non-crystalline InGaZnO4, O atom (bonded to 3 Ga; 3.84 Å from the defect) at an O vacancy holding one H (charge +1; as H on metal; the missing O was bonded to 2 Ga and 1 Zn; nearest metals Ga at 1.8 Å, Zn at 2.0 Å, Ga at 2.8 Å, Zn at 3.2 Å and In at 3.3 Å)
functional: HSE06 on r2SCAN geometries
remark: such values missed their lab check; a learned potential made the glass
quadrupole coupling C_Q of ¹⁷O: 6.06 MHz

wurtzite-type GaN with zinc substituted on 4.17% and tantalum on 2.08% of the cation sites, fully relaxed, single Ga45Zn2TaN48 SQS
functional: r2SCAN
remark: not checked against measurements
lattice constant a: 3.194 Å
lattice constant c: 5.194 Å

OH-terminated amorphous HfO2 (6.7 OH nm⁻²), reaction [C4H9O3P]H* + HfCp(NMe2)3 → [C4H9O3P]Hf(C5H5)(NMe2)2* + HNMe2 (HfCp(NMe2)3 = (cyclopentadienyl)tris(dimethylamido)hafnium) at a full inhibitor layer of butylphosphonic acid (bound by BuPO3H2 + OH* → PC4H10O3* + H2O; 3.3 per nm²), less one molecule per cell,, lateral cell area 1.19 nm², under 10 Pa of gas
functional: transition-state theory on optB88-vdW//r2SCAN+rVV10
remark: not checked against measurements; from a constrained structure, not a true saddle; one patch of a glass that a learned potential made; with estimated vibrations
log10 of the rate constant of the reaction from the adsorbed state in s⁻¹ (250 °C): 4.2

gas-phase ligand exchange Rh(C2H4)2Cp + Al(CH3)3 → Rh(C2H4)2(CH3) + Al(CH3)2Cp
functional: ωB97X-D3(BJ)
transition-state entropy at 298 K and 1 bar (relative to the separated reactants, singlet path, step 2 of 2): -217.4 J/(mol K)
zero-point contribution to the transition-state enthalpy (relative to the separated reactants, singlet path, step 2 of 2): 8.4 kJ/mol

OH-terminated amorphous SiO2 (4.1 OH nm⁻²), reaction O-H* + MoO2Cl2 → O-MoO2Cl* + HCl at a full inhibitor layer of benzotriazole (bound by benzotriazole + OH* → C6H4N3* + H2O; 2.1 per nm²), less one molecule per cell,, lateral cell area 1.45 nm², under 10 Pa of gas
functional: transition-state theory on optB88-vdW//r2SCAN+rVV10
remark: not checked against measurements; one patch of a glass that a learned potential made; the reference layer relaxed to a lower form; the slab has a lower form; with estimated vibrations
Arrhenius activation energy of the reaction from the adsorbed state (400 °C): 0.98 eV
log10 of the rate constant of the reaction from the adsorbed state in s⁻¹ (400 °C): 5.9
log10 of the reverse rate constant in s⁻¹ (400 °C): 10.1
Arrhenius activation energy of desorption of the gaseous product (400 °C): 0.38 eV
log10 of the rate constant of desorption of the gaseous product in s⁻¹ (400 °C): 12.4
log10 of the reaction probability per collision (400 °C): -5.6

interstitial O at the 52.2° Σ75 asymmetric GB in bcc W with (3 -4 0)/(2 -11 10) planes, MLIP stability rank 61/117 (rank 1 most stable), solute coverage 0.66 atoms/nm²
functional: RPBE
remark: not checked against measurements
segregation energy from its most stable site in bulk W (negative if bound): -1.29 eV

SiF4 on an unpassivated Si(100) wafer surface, p(2×2) with buckled dimers, molecular adsorption, coverage 0.85 nm⁻²
functional: r2SCAN+rVV10
remark: at best metastable, as a reacted form is lower in r2SCAN+rVV10
net Bader charge on the adsorbate: -0.06 e
vacuum level shift on adsorption: -0.01 eV

wurtzite AlN (P63mc), Si on N's site, charge +1, spin 1, about Cs symmetry, nucleus: Al with 4 N at 1.86 to 2.27 Å and 1 Si at 2.41 Å, 2.41 Å from the atom with the most spin
functional: HSE06
quadrupole coupling eQVzz/h of ²⁷Al: 15.2 MHz
field-gradient asymmetry η: 0.08
net spin on the atom (in its Voronoi cell): 0.111 electrons
net s spin on the atom (in its PAW sphere): -0.001 electrons
net p spin on the atom (in its PAW sphere): 0.026 electrons
net d spin on the atom (in its PAW sphere): 0.021 electrons

antiparallel bilayer of MoSe2 on WSe2 midway between AbA BaB and AbA CbC stacking, stacking labeled bottom to top, anions in uppercase, strained to a common lattice constant, applied out-of-plane field D/ε0, positive upward, fixed atomic positions
functional: LDA
remark: not checked against measurements
energy relative to AbA BaB stacking at -2 V/nm: 32.88 meV per unit cell
energy relative to AbA BaB stacking at -1 V/nm: 32.88 meV per unit cell
energy relative to AbA BaB stacking at -0.4 V/nm: 32.87 meV per unit cell
energy relative to AbA BaB stacking at 0 V/nm: 32.86 meV per unit cell
energy relative to AbA BaB stacking at 0.4 V/nm: 32.84 meV per unit cell
energy relative to AbA BaB stacking at 1 V/nm: 32.81 meV per unit cell

clean α-Al2O3(0001) slab, F atom (bonded to W; one of 4 alike) of intact adsorbed WF6, surface coverage 0.73 nm⁻²
functional: r2SCAN ΔSCF on r2SCAN+rVV10 geometries
remark: its lab check passed, but had no case like this; partly dissociated, with a bond stretched by over 18%; at best metastable, as a reacted form is lower; a bond of the surface opens; less sure, as electrons probably drifted into a level that the hole pulls down
core-level F 1s binding energy (from the vacuum level of the adsorbate-free surface, calibrated to one measured line): 690.63 eV

nitrided SiO2 on Si(001), Si atom (bonded to 3 O at 1.61 to 1.63 Å and 1 Se at 2.22 Å; bonded to the added Se; 1.7 Å into the amorphous SiO2 from the interface) at an N dangling bond (backed by two Si) with Se in place of the N (charge 0; 2.1 Å into the amorphous SiO2 from the interface) in a stack
functional: HSE06 ΔSCF
remark: atoms' shifts narrowly missed their lab check; one small model of the interface; the frozen core made Si's shifts 12% too large in test molecules
core-level Si 2p binding-energy shift (relative to the same atom without the defect): 0.00 eV

reaction Ru(C6H6)(chd)* → Ru(cyclo[CCHCHCHCHCH])(chd)* + H* on Al-terminated RuAl(100), chd: 1,3-cyclohexadiene
functional: rev-vdW-DF2
remark: this method puts whole depositions too far uphill
reaction energy (each species adsorbed separately): -2.05 eV

beta-Si3N4, C-O pair (C_Si–O_N), charge -1, C1 symmetry, local vibrational mode: the 2nd highest of 2, mainly a stretch of Si-C, in a phonon gap
functional: HSE06 at r2SCAN's lattice
remark: its lab check passed, but had no case like this; may lie within the host's longitudinal optical band
harmonic wavenumber: 763 cm-1

isolated neutral Cl–Zr atom pair, energy: CM frame, scattering: classical, potential: repulsive part, state: lowest found
functional: scalar-relativistic ωB97M-V
remark: not checked against measurements
momentum-transfer cross section (at 100 eV): 4.08 Å²
momentum-transfer cross section (at 300 eV): 2.45 Å²
momentum-transfer cross section (at 1000 eV): 1.20 Å²
momentum-transfer cross section (at 3000 eV): 0.574 Å²

surface reaction Ti(NH2)(HF)F3_ads → Ti(NH2)F3_ads + HF_ads at the N/Ti-terminated (100) surface of TiN
functional: optB88-vdW//rev-vdW-DF2
remark: the same calculation in rev-vdW-DF2 missed its lab check; freeing the products takes more than this barrier; a reactant or product has no intact minimum
activation barrier from the adsorbed reactant: 0.18 eV

In (I4/mmm), body-centred tetragonal structure, in tension along [110], other stresses relaxed
functional: PBEsol
remark: not checked against measurements; in r2SCAN the structure is unstable, or nearly so, even before it's strained; so low a stress is rough, and there may be a later peak; the functionals may not fail in the same way; earlier instabilities weren't tested
engineering tensile strain at the peak stress: 1.93 %